{"formula": "Heusler ScPt2Al", "xc": "GGA-PBEsol", "calculated band gap [eV]": 0.00}